Relaxed structures from a DFT study of Be on Al's site in Al2O3 (R-3c)

They can include metastable forms and reference structures, such as a clean host or a free molecule. Learned potentials proposed many of the starting structures, and made any amorphous part.

A periodic cell (Al75BeO114, charge -1), relaxed in HSE06:
190
Lattice="4.7596 10.9917 -4.3321 7.1393 -9.6178 -4.3321 -11.8989 -1.374 -4.3321" pbc="T T T"
Al -0.004 -0.005 -11.067
Al -0.013 -2.741 -10.576
Al -2.379 1.359 -10.576
Al 2.379 1.375 -10.593
O -3.111 -5.394 -9.75
O -0.913 -4.153 -9.785
O -3.105 -2.87 -9.761
O -0.722 -1.254 -9.761
O -3.313 0.002 -9.761
O 1.468 0.003 -9.75
O -0.707 1.286 -9.785
O 1.656 2.868 -9.753
O 1.65 -2.863 -9.745
O 4.028 -1.263 -9.747
O 6.214 0 -9.746
O 4.031 1.264 -9.75
O -3.106 2.86 -9.745
O -0.92 4.131 -9.747
O -3.106 5.386 -9.746
Al -4.756 -5.491 -8.901
Al 0.001 -5.497 -8.91
Al 2.373 -1.373 -8.901
Al 7.137 -1.376 -8.898
Al -4.757 2.742 -8.901
Al 0 2.75 -8.91
Al 4.759 2.752 -8.908
Al -2.369 6.87 -8.908
Al -2.38 -1.374 -8.746
Al -4.759 -8.244 -8.421
Al -2.374 -4.118 -8.438
Al 2.369 -4.121 -8.416
Al -4.76 -0.007 -8.438
Al -0.006 0.004 -8.438
Al 4.759 0.001 -8.421
Al 9.519 0 -8.409
Al -2.375 4.112 -8.416
Al 2.38 4.128 -8.428
Al -4.756 8.241 -8.424
O -1.623 -2.696 -7.663
O -3.903 -1.368 -7.663
O -1.614 -0.058 -7.663
O -3.831 -9.621 -7.589
O -6.413 -8.351 -7.587
O -1.648 -8.358 -7.584
O -4.031 -6.758 -7.581
O 0.733 -6.761 -7.585
O -6.217 -5.492 -7.579
O -1.455 -5.51 -7.592
O 3.301 -5.496 -7.581
O -4.025 -4.233 -7.574
O 0.723 -4.232 -7.577
O 5.485 -4.234 -7.58
O -6.406 -2.632 -7.577
O 3.105 -2.637 -7.579
O 7.864 -2.641 -7.586
O 0.919 -1.369 -7.574
O 5.679 -1.378 -7.587
O 10.445 -1.376 -7.589
O -6.424 -0.107 -7.592
O 3.108 -0.112 -7.581
O 7.864 -0.114 -7.589
O -4.034 1.48 -7.574
O 0.739 1.495 -7.592
O 5.487 1.493 -7.589
O 10.248 1.49 -7.589
O -6.217 2.748 -7.581
O -1.456 2.742 -7.577
O 3.302 2.752 -7.584
O 8.059 2.753 -7.586
O -4.028 4.008 -7.579
O 0.729 4.016 -7.585
O 5.487 4.015 -7.584
O -6.406 5.607 -7.587
O -1.65 5.607 -7.581
O 3.109 5.609 -7.579
O -3.836 6.867 -7.58
O 0.924 6.871 -7.577
O -6.405 8.131 -7.586
O -1.651 8.132 -7.579
O -4.027 9.728 -7.584
Al -4.684 -2.687 -6.756
Al -0.091 -2.713 -6.756
Al -2.365 1.278 -6.756
Al -7.135 -6.871 -6.735
Al -2.377 -6.867 -6.743
Al 2.379 -6.87 -6.739
Al 4.758 -2.743 -6.735
Al 9.516 -2.742 -6.735
Al -7.139 1.37 -6.743
Al 2.376 1.375 -6.743
Al 7.146 1.373 -6.735
Al -4.763 5.493 -6.735
Al 0.001 5.495 -6.739
Al 4.76 5.497 -6.737
Al -2.379 9.617 -6.737
Al 2.379 -9.618 -6.256
Al -4.758 -5.475 -6.259
Al 0 -5.48 -6.267
Al 4.759 -5.492 -6.257
Al -7.126 -1.382 -6.267
Al 2.361 -1.382 -6.259
Al -9.518 2.748 -6.261
Al -4.743 2.736 -6.259
Al -0.014 2.74 -6.267
Al 4.758 2.747 -6.261
Al -2.383 6.868 -6.257
Al 2.38 6.87 -6.256
Al 7.142 6.869 -6.257
Al 7.152 -1.366 -6.244
Be -2.38 -1.374 -5.677
O 6.379 0.119 -5.453
O 4.029 -9.729 -5.409
O 1.651 -8.129 -5.417
O 6.411 -8.129 -5.414
O -0.919 -6.864 -5.418
O 3.837 -6.868 -5.416
O -3.106 -5.599 -5.416
O 1.651 -5.604 -5.415
O 6.411 -5.605 -5.415
O -5.47 -3.997 -5.407
O -0.736 -4.01 -5.41
O 4.028 -4.008 -5.414
O -8.059 -2.75 -5.415
O -3.272 -2.696 -5.378
O 1.437 -2.739 -5.407
O 6.215 -2.745 -5.413
O -10.245 -1.487 -5.417
O -5.485 -1.48 -5.41
O -0.79 -1.485 -5.378
O 4.022 -1.488 -5.415
O -7.865 0.106 -5.418
O -3.079 0.059 -5.378
O 1.642 0.11 -5.416
O -10.44 1.373 -5.418
O -5.676 1.367 -5.416
O -0.919 1.368 -5.41
O 3.827 1.375 -5.42
O -7.864 2.627 -5.42
O -3.106 2.614 -5.407
O 1.644 2.636 -5.418
O 6.403 2.644 -5.418
O -5.482 4.227 -5.415
O -0.732 4.232 -5.415
O 4.029 4.233 -5.418
O -3.303 5.493 -5.414
O 1.455 5.494 -5.417
O 6.219 5.494 -5.415
O -0.731 6.757 -5.416
O 4.032 6.756 -5.414
O 1.651 8.354 -5.409
O 6.412 8.355 -5.416
O 3.839 9.619 -5.409
Al 4.759 -8.241 -4.565
Al -2.38 -4.112 -4.575
Al 2.374 -4.113 -4.576
Al -9.516 -0.002 -4.575
Al -4.751 -0.005 -4.575
Al -0.009 -0.005 -4.575
Al 4.758 0 -4.577
Al -2.385 4.113 -4.576
Al 2.376 4.12 -4.575
Al 4.762 8.243 -4.565
Al 2.38 -6.865 -4.092
Al -4.758 -2.746 -4.095
Al -0.003 -2.747 -4.095
Al 4.766 -2.739 -4.084
Al -7.135 1.371 -4.096
Al -2.379 1.372 -4.095
Al 2.375 1.371 -4.096
Al -0.005 5.494 -4.092
Al 4.759 5.495 -4.089
O 3.297 -0.002 -3.253
O 3.105 2.858 -3.252
O 0.918 4.119 -3.252
O 3.102 5.38 -3.257
O 3.11 -5.381 -3.248
O 0.922 -4.121 -3.247
O -1.649 -2.859 -3.232
O 3.108 -2.859 -3.248
O -4.032 -1.264 -3.232
O 0.727 -1.261 -3.245
O -6.216 -0.001 -3.247
O -1.459 0.002 -3.232
O -4.031 1.26 -3.245
O 0.727 1.262 -3.247
O -1.652 2.86 -3.247
Al -2.38 -1.374 -2.383
Al 2.38 -1.373 -2.407
Al -0.001 2.748 -2.405
Al 0 0 -1.924

A periodic cell (Al75BeO114, charge +1, net moment 2 μB), relaxed in HSE06:
190
Lattice="4.7596 10.9917 -4.3321 7.1393 -9.6178 -4.3321 -11.8989 -1.374 -4.3321" pbc="T T T"
Al 0 0.001 -11.076
Al -0.002 -2.754 -10.581
Al -2.379 1.376 -10.585
Al 2.382 1.382 -10.594
O -3.116 -5.388 -9.754
O -0.926 -4.126 -9.754
O -3.119 -2.87 -9.765
O -0.728 -1.26 -9.75
O 1.455 0.006 -9.754
O 4.032 1.261 -9.751
O 1.653 -2.862 -9.749
O 4.025 -1.27 -9.738
O -3.294 -0.003 -9.74
O 6.216 -0.003 -9.749
O -0.73 1.26 -9.737
O -3.105 2.862 -9.744
O 1.653 2.865 -9.75
O -0.918 4.124 -9.742
O -3.103 5.388 -9.744
Al -4.765 -5.5 -8.901
Al -0.004 -5.506 -8.917
Al -2.383 -1.399 -8.945
Al 2.363 -1.369 -8.937
Al 7.14 -1.378 -8.91
Al -4.754 2.747 -8.902
Al 0.008 2.753 -8.903
Al 4.756 2.753 -8.91
Al -2.371 6.872 -8.901
Al -4.759 -8.241 -8.417
Al -2.389 -4.139 -8.435
Al 2.38 -4.143 -8.441
Al -4.766 0.006 -8.432
Al 0.005 0.008 -8.433
Al 4.767 0.004 -8.433
Al 9.515 -0.001 -8.419
Al -2.372 4.122 -8.418
Al 2.382 4.148 -8.434
Al -4.755 8.241 -8.42
O -3.838 -9.62 -7.585
O -6.412 -8.356 -7.577
O -1.651 -8.359 -7.584
O -4.031 -6.757 -7.578
O 0.732 -6.759 -7.583
O -6.219 -5.496 -7.577
O -1.458 -5.511 -7.611
O 3.303 -5.499 -7.578
O -4.034 -4.235 -7.583
O 0.739 -4.241 -7.61
O 5.485 -4.236 -7.576
O -6.421 -2.641 -7.583
O -1.679 -2.629 -7.621
O 3.086 -2.647 -7.551
O 7.863 -2.638 -7.589
O -3.862 -1.382 -7.597
O 0.912 -1.371 -7.585
O 5.673 -1.378 -7.584
O 10.441 -1.373 -7.578
O -6.414 -0.115 -7.585
O -1.639 -0.119 -7.553
O 3.103 -0.09 -7.595
O 7.863 -0.112 -7.584
O -4.024 1.482 -7.581
O 0.73 1.488 -7.579
O 5.486 1.489 -7.583
O 10.248 1.485 -7.58
O -6.212 2.743 -7.582
O -1.453 2.747 -7.573
O 8.063 2.744 -7.578
O 3.305 2.767 -7.586
O -4.025 4.008 -7.58
O 0.735 4.015 -7.581
O 5.493 4.014 -7.579
O -6.411 5.605 -7.578
O -1.644 5.61 -7.58
O 3.132 5.628 -7.592
O -3.835 6.867 -7.581
O 0.954 6.885 -7.576
O -6.407 8.129 -7.576
O -1.646 8.131 -7.581
O -4.031 9.726 -7.583
Al -0.038 -2.798 -6.778
Al -7.134 -6.869 -6.733
Al -2.375 -6.866 -6.744
Al 2.379 -6.872 -6.738
Al -4.784 -2.768 -6.741
Al 4.771 -2.756 -6.722
Al 9.513 -2.753 -6.746
Al -7.138 1.372 -6.738
Al -2.38 1.39 -6.722
Al 2.379 1.417 -6.746
Al 7.137 1.372 -6.743
Al -4.756 5.492 -6.745
Al 0.012 5.504 -6.745
Al 4.762 5.489 -6.735
Al -2.377 9.618 -6.746
Al 2.381 -9.618 -6.256
Al -0.002 -5.493 -6.267
Al 4.756 -5.499 -6.25
Al -7.139 -1.374 -6.255
Al -2.492 -1.368 -6.321
Al 7.132 -1.376 -6.266
Al 2.433 -1.273 -6.31
Al -9.521 2.745 -6.258
Al -4.76 2.743 -6.257
Al -0.003 2.752 -6.253
Al 4.765 2.751 -6.26
Al -2.375 6.867 -6.257
Al 2.375 6.865 -6.257
Al -4.742 -5.498 -6.248
Al 7.146 6.866 -6.225
O 1.604 -2.786 -5.602
O -0.74 -1.363 -5.603
O -0.729 -3.987 -5.53
O 4.037 -9.73 -5.417
O 1.652 -8.131 -5.414
O 6.405 -8.132 -5.412
O -0.918 -6.866 -5.422
O 3.832 -6.869 -5.407
O -3.088 -5.591 -5.415
O 1.644 -5.599 -5.403
O 6.408 -5.611 -5.412
O -5.477 -4.01 -5.412
O 4.025 -4.014 -5.401
O -8.063 -2.754 -5.419
O 6.212 -2.75 -5.414
O -3.28 -2.736 -5.41
O -10.249 -1.495 -5.422
O -5.483 -1.493 -5.419
O 4.039 -1.471 -5.426
O -7.868 0.107 -5.417
O -3.119 0.113 -5.421
O 1.645 0.104 -5.403
O 6.412 0.114 -5.421
O -10.445 1.369 -5.418
O -5.682 1.371 -5.416
O -0.915 1.368 -5.399
O 3.833 1.375 -5.421
O -7.867 2.628 -5.423
O -3.106 2.634 -5.411
O 1.65 2.632 -5.412
O 6.415 2.636 -5.416
O -5.486 4.229 -5.423
O -0.728 4.234 -5.412
O 4.032 4.236 -5.417
O -3.302 5.498 -5.406
O 1.461 5.493 -5.417
O 6.216 5.495 -5.408
O -0.725 6.756 -5.418
O 4.034 6.768 -5.416
O 1.658 8.359 -5.415
O 6.403 8.354 -5.412
O 3.85 9.614 -5.411
Al 4.756 -8.242 -4.566
Al -2.277 -4.083 -4.594
Al -9.517 0 -4.575
Al -4.766 -0.002 -4.57
Al 4.766 0.003 -4.573
Al -2.376 4.119 -4.567
Al 2.381 4.123 -4.572
Al 2.375 -4.152 -4.52
Al 0.023 0.011 -4.517
Al 4.759 8.241 -4.536
Al 2.379 -6.881 -4.09
Al -4.742 -2.756 -4.087
Al 4.756 -2.753 -4.09
Al -7.139 1.373 -4.091
Al -2.38 1.372 -4.086
Al 2.394 1.379 -4.089
Al -0.002 5.492 -4.094
Al 4.761 5.49 -4.088
O 3.096 -2.86 -3.262
Be -0.002 -2.776 -3.297
O 0.709 -1.347 -3.272
O -6.213 -0.002 -3.251
O -1.444 -0.018 -3.26
O 3.297 -0.004 -3.253
O 3.11 2.859 -3.251
O 0.922 4.115 -3.251
O 3.108 5.382 -3.253
O 3.093 -5.385 -3.233
O 0.905 -4.074 -3.218
O -1.58 -2.833 -3.228
O -4.024 -1.264 -3.249
O 0.739 1.236 -3.234
O -4.027 1.258 -3.246
O -1.649 2.854 -3.244
Al -2.384 -1.371 -2.4
Al 2.387 -1.377 -2.409
Al 0 2.75 -2.401
Al -0.005 0.009 -1.89

A periodic cell (Al75BeO114, charge +2, net moment 3 μB), relaxed in HSE06:
190
Lattice="4.7596 10.9917 -4.3321 7.1393 -9.6178 -4.3321 -11.8989 -1.374 -4.3321" pbc="T T T"
Al 0 0.04 -11.075
Al 0.064 -2.647 -10.642
Al -2.38 1.377 -10.583
Al 2.385 1.377 -10.588
O -3.193 -5.442 -9.937
O -0.826 -4.164 -9.937
O -3.117 -2.754 -9.937
O 1.656 -2.848 -9.754
O 4.034 -1.258 -9.75
O 1.454 0.001 -9.751
O 1.65 2.869 -9.752
O -0.733 -1.276 -9.738
O -3.293 -0.008 -9.734
O 6.227 0.002 -9.739
O -0.728 1.257 -9.741
O 4.035 1.265 -9.749
O -3.106 2.861 -9.742
O -0.92 4.118 -9.746
O -3.104 5.383 -9.749
Al -4.781 -5.479 -8.853
Al -0.001 -5.522 -8.853
Al -2.354 -1.36 -8.853
Al 2.388 -1.369 -8.904
Al 7.135 -1.387 -8.947
Al -4.751 2.744 -8.901
Al 0.001 2.748 -8.9
Al 4.765 2.75 -8.908
Al -2.38 6.868 -8.908
Al -4.76 -8.235 -8.422
Al 2.375 -4.125 -8.422
Al -4.751 -0.001 -8.422
Al 0.016 0.008 -8.418
Al 4.754 0.009 -8.431
Al 9.528 0.026 -8.447
Al -2.382 4.119 -8.419
Al 2.383 4.117 -8.421
Al -4.749 8.248 -8.431
O -3.833 -9.601 -7.582
O -6.406 -8.348 -7.576
O -1.649 -8.349 -7.583
O 0.703 -6.753 -7.567
O -4.019 -6.733 -7.599
O -6.2 -5.473 -7.567
O 3.297 -5.494 -7.576
O -1.512 -5.442 -7.597
O -3.956 -4.209 -7.597
O 0.705 -4.234 -7.599
O 5.484 -4.232 -7.58
Be -2.379 -4.12 -7.551
O -1.667 -2.709 -7.597
O -6.406 -2.637 -7.583
O 3.095 -2.639 -7.582
O 7.853 -2.645 -7.603
O -3.821 -1.393 -7.599
O 0.919 -1.374 -7.583
O 5.666 -1.385 -7.596
O 10.442 -1.353 -7.603
O -6.398 -0.12 -7.582
O -1.639 -0.135 -7.567
O 3.108 -0.114 -7.584
O -4.027 1.482 -7.576
O 0.734 1.491 -7.58
O 5.498 1.483 -7.582
O 10.252 1.492 -7.58
O -6.213 2.745 -7.58
O -1.455 2.746 -7.579
O 3.307 2.748 -7.584
O 8.067 2.747 -7.575
O -4.034 4.01 -7.574
O 0.731 4.014 -7.584
O 5.493 4.01 -7.585
O -1.653 5.607 -7.585
O 3.107 5.608 -7.579
O -3.845 6.867 -7.582
O 0.923 6.875 -7.579
O -1.653 8.131 -7.584
O -6.412 8.155 -7.596
O -4.032 9.735 -7.584
O 7.89 -0.128 -7.548
O -6.435 5.6 -7.547
Al 9.52 -2.746 -6.861
Al -0.003 5.495 -6.751
Al 4.766 5.495 -6.751
Al -7.14 -6.868 -6.734
Al -2.381 -6.878 -6.739
Al 2.382 -6.87 -6.734
Al 4.728 -2.766 -6.743
Al -4.766 -2.739 -6.739
Al 0.011 -2.743 -6.739
Al -7.105 1.358 -6.743
Al -2.378 1.378 -6.734
Al 2.385 1.374 -6.743
Al 7.141 1.391 -6.722
Al -4.745 5.489 -6.722
Al -2.382 9.617 -6.743
Al 2.38 -9.612 -6.256
Al 4.761 -5.496 -6.251
Al -7.139 -1.377 -6.256
Al 2.377 -1.369 -6.255
Al 7.023 -1.367 -6.31
Al -9.464 2.645 -6.31
Al -0.002 2.747 -6.256
Al 4.766 2.743 -6.264
Al -4.757 2.751 -6.251
Al -2.387 6.87 -6.264
Al 2.381 6.872 -6.253
Al 7.145 6.87 -6.256
Al -4.768 -5.504 -6.224
Al 0.015 -5.498 -6.224
Al -2.382 -1.359 -6.224
O 4.028 -9.728 -5.407
O 1.652 -8.126 -5.417
O 6.412 -8.125 -5.413
O -0.928 -6.862 -5.419
O 3.838 -6.866 -5.41
O -3.104 -5.589 -5.426
O 1.656 -5.602 -5.414
O 6.416 -5.594 -5.402
O -5.479 -4.006 -5.419
O -0.744 -4.014 -5.426
O 4.038 -4.005 -5.409
O -3.288 -2.758 -5.426
O 1.453 -2.752 -5.42
O -8.062 -2.749 -5.416
O 6.235 -2.743 -5.406
O -10.246 -1.487 -5.418
O -5.48 -1.486 -5.42
O -0.729 -1.492 -5.419
O 4.035 -1.488 -5.419
O -7.865 0.118 -5.419
O -3.113 0.115 -5.414
O 1.65 0.116 -5.416
O 6.401 0.112 -5.422
O -10.434 1.367 -5.422
O -5.686 1.38 -5.409
O -0.925 1.374 -5.417
O 3.835 1.377 -5.418
O -3.109 2.637 -5.41
O 1.648 2.646 -5.407
O 6.416 2.635 -5.413
O -7.878 2.651 -5.406
O -5.499 4.234 -5.402
O -0.726 4.233 -5.407
O 4.041 4.235 -5.427
O -3.306 5.495 -5.413
O 1.458 5.497 -5.414
O 6.22 5.501 -5.406
O -0.733 6.752 -5.427
O 4.033 6.759 -5.414
O 6.407 8.35 -5.407
O 1.653 8.358 -5.414
O 3.834 9.628 -5.427
Al 4.762 -8.233 -4.568
Al 2.383 -4.119 -4.568
Al -9.518 -0.006 -4.572
Al -4.76 0.003 -4.568
Al -0.001 0.005 -4.576
Al 4.754 0.006 -4.572
Al -2.387 4.12 -4.568
Al 2.396 4.126 -4.615
Al 4.751 8.258 -4.615
Al -2.379 -4.12 -4.532
Al 2.386 -6.869 -4.087
Al -4.765 -2.745 -4.089
Al 0.006 -2.742 -4.089
Al 4.748 -2.737 -4.086
Al -7.14 1.36 -4.086
Al -2.381 1.381 -4.087
Al 2.378 1.366 -4.099
Al -0.023 5.492 -4.114
Al 4.778 5.479 -4.114
O 0.921 -4.12 -3.252
O -4.028 -1.262 -3.252
O 0.73 -1.256 -3.252
O -1.457 0.005 -3.253
O 3.307 0.002 -3.251
O 3.129 2.853 -3.263
O 3.126 5.377 -3.271
O 3.112 -5.379 -3.247
O -1.647 -2.859 -3.247
O 3.104 -2.856 -3.247
O -6.215 -0.003 -3.247
O -4.033 1.264 -3.247
O 0.73 1.274 -3.25
O -1.649 2.866 -3.242
O 0.928 4.15 -3.216
Al -2.379 -1.367 -2.419
Al 2.38 -1.368 -2.411
Al -0.013 2.742 -2.39
Al 0.004 0.009 -1.932

A periodic cell (Al75BeO114, charge +1, net moment 2 μB), relaxed in HSE06:
190
Lattice="4.7596 10.9917 -4.3321 7.1393 -9.6178 -4.3321 -11.8989 -1.374 -4.3321" pbc="T T T"
Al -0.004 0.033 -11.074
Al 0.062 -2.653 -10.655
Al -2.39 1.361 -10.581
Al 2.38 1.375 -10.589
O -3.214 -5.491 -9.936
O -0.81 -4.172 -9.937
O -3.087 -2.87 -9.864
O 1.658 -2.849 -9.754
O 1.45 0 -9.752
O 6.21 0.004 -9.757
O 1.647 2.865 -9.752
O -0.729 -1.285 -9.743
O 4.029 -1.259 -9.749
O -3.298 -0.025 -9.748
O -0.734 1.254 -9.745
O 4.027 1.266 -9.75
O -3.109 2.856 -9.743
O -0.921 4.117 -9.745
O -3.108 5.381 -9.746
Al -4.782 -5.475 -8.854
Al -0.001 -5.52 -8.851
Al -2.397 -1.481 -8.927
Al 2.382 -1.366 -8.903
Al 7.133 -1.364 -8.918
Al -4.758 2.74 -8.904
Al -0.002 2.74 -8.902
Al 4.759 2.748 -8.908
Al -2.383 6.867 -8.903
Al -4.762 -8.237 -8.424
Al 2.379 -4.12 -8.42
Al -4.737 -0.013 -8.436
Al -0.015 -0.01 -8.421
Al 4.759 0.001 -8.425
Al 9.51 0.018 -8.437
Al -2.383 4.117 -8.42
Al 2.376 4.121 -8.422
Al -4.75 8.247 -8.433
O -3.835 -9.605 -7.584
O -6.409 -8.353 -7.578
O -1.652 -8.348 -7.586
O 0.701 -6.752 -7.567
O -4.024 -6.745 -7.595
O -6.209 -5.481 -7.566
O 3.296 -5.493 -7.577
O -1.52 -5.435 -7.606
O -3.98 -4.242 -7.551
O 0.708 -4.235 -7.594
O 5.485 -4.231 -7.579
Be -2.403 -4.105 -7.632
O -1.663 -2.709 -7.562
O -6.409 -2.641 -7.58
O 3.104 -2.637 -7.579
O 7.857 -2.64 -7.612
O -3.831 -1.403 -7.594
O 0.918 -1.378 -7.583
O 5.679 -1.375 -7.584
O 10.462 -1.352 -7.622
O -6.395 -0.122 -7.587
O -1.654 -0.146 -7.577
O 3.106 -0.113 -7.584
O 7.855 -0.102 -7.613
O -4.029 1.479 -7.582
O 0.726 1.484 -7.583
O 5.486 1.488 -7.585
O 10.249 1.491 -7.584
O -6.215 2.747 -7.58
O -1.458 2.742 -7.581
O 8.063 2.748 -7.58
O 3.3 2.75 -7.584
O -4.034 4.008 -7.574
O 0.726 4.01 -7.582
O 5.487 4.013 -7.586
O -6.423 5.602 -7.553
O -1.655 5.605 -7.581
O 3.105 5.607 -7.577
O -3.844 6.867 -7.582
O 0.921 6.873 -7.579
O -1.657 8.131 -7.584
O -6.405 8.159 -7.598
O -4.031 9.735 -7.586
Al 9.495 -2.689 -6.78
Al -7.141 -6.874 -6.734
Al -2.385 -6.873 -6.742
Al 2.382 -6.869 -6.734
Al -4.766 -2.746 -6.737
Al 0.005 -2.744 -6.733
Al 4.759 -2.745 -6.739
Al -7.101 1.355 -6.747
Al -2.378 1.361 -6.746
Al 2.379 1.373 -6.747
Al 7.141 1.369 -6.745
Al -4.745 5.49 -6.723
Al -0.005 5.496 -6.746
Al 4.761 5.497 -6.746
Al -2.381 9.619 -6.74
Al 2.378 -9.613 -6.259
Al 4.76 -5.49 -6.252
Al -7.139 -1.379 -6.261
Al -2.381 -1.367 -6.258
Al 2.38 -1.373 -6.258
Al 7.143 -1.372 -6.269
Al -9.457 2.652 -6.311
Al -4.754 2.75 -6.254
Al -0.005 2.747 -6.258
Al 4.766 2.743 -6.264
Al -2.383 6.874 -6.259
Al 2.376 6.876 -6.251
Al 7.141 6.869 -6.255
Al -4.766 -5.498 -6.227
Al 0.011 -5.494 -6.224
O 4.032 -9.72 -5.423
O 1.649 -8.126 -5.419
O 6.412 -8.125 -5.416
O -0.929 -6.863 -5.423
O 3.836 -6.865 -5.413
O -3.105 -5.6 -5.413
O 1.655 -5.602 -5.413
O 6.411 -5.599 -5.402
O -5.488 -4.008 -5.409
O -0.737 -4.018 -5.412
O 4.035 -4.005 -5.409
O -8.064 -2.75 -5.417
O -3.295 -2.755 -5.417
O 1.454 -2.752 -5.418
O 6.229 -2.745 -5.404
O -10.246 -1.487 -5.422
O -5.486 -1.487 -5.418
O -0.729 -1.492 -5.416
O 4.032 -1.486 -5.416
O -7.865 0.116 -5.423
O -3.113 0.112 -5.419
O 1.65 0.115 -5.418
O 6.412 0.107 -5.423
O -10.433 1.361 -5.428
O -5.684 1.378 -5.413
O -0.925 1.373 -5.42
O 3.836 1.375 -5.42
O -7.872 2.646 -5.404
O -3.108 2.637 -5.413
O 1.647 2.647 -5.407
O 6.414 2.633 -5.419
O -5.497 4.232 -5.4
O -0.726 4.234 -5.407
O 4.038 4.235 -5.423
O -3.305 5.496 -5.413
O 1.455 5.497 -5.418
O 6.217 5.499 -5.406
O -0.733 6.76 -5.425
O 4.033 6.757 -5.42
O 1.65 8.362 -5.424
O 6.404 8.351 -5.409
O 3.834 9.633 -5.435
Al 4.759 -8.236 -4.57
Al 2.383 -4.119 -4.567
Al -9.519 -0.006 -4.574
Al -4.758 -0.001 -4.573
Al -0.004 0.003 -4.579
Al 4.766 0.002 -4.58
Al -2.383 4.121 -4.568
Al 2.393 4.135 -4.606
Al 4.74 8.26 -4.614
Al -2.381 -4.119 -4.538
Al 2.383 -6.87 -4.087
Al -4.765 -2.745 -4.089
Al 0.002 -2.743 -4.088
Al 4.751 -2.741 -4.091
Al -7.142 1.361 -4.09
Al -2.382 1.379 -4.095
Al 2.38 1.366 -4.102
Al -0.018 5.508 -4.11
Al 4.764 5.488 -4.102
O -4.032 -1.259 -3.254
O 0.731 -1.257 -3.254
O -6.218 0 -3.252
O -1.456 0.007 -3.258
O 3.307 0.002 -3.253
O -4.036 1.267 -3.253
O 0.73 1.273 -3.253
O 3.131 2.854 -3.264
O 3.116 5.393 -3.255
O 3.109 -5.382 -3.246
O 0.922 -4.12 -3.25
O -1.649 -2.859 -3.247
O 3.105 -2.858 -3.247
O -1.651 2.865 -3.245
O 0.925 4.148 -3.22
Al -2.381 -1.365 -2.416
Al 2.38 -1.369 -2.412
Al -0.012 2.743 -2.391
Al 0.003 0.009 -1.935
